[DFT-PBEsol] (100) Mg5Zn4 surface [I4/mmm], 13.1 Å film: E_vac − E_F = 3.6 eV
[DFT-HSE06] CuGa3As2Se2 [P-4m2], point defect Cd_Cu, 1 in 4: calculated maximum bandgap in the neighbourhood of the Fermi energy = 0.876 eV, calculated energy of the lowest unoccupied state relative to the highest occupied state = 0.000 eV